DFT results

According to r2SCAN, ZnIn$_2$S$_4$ (zinc indium sulfide) in P$\bar{4}$2m, No. 111 has a nearest neighbours (Zn–S) of 2.35 Å and a nearest neighbours (In–S) of 2.48 Å.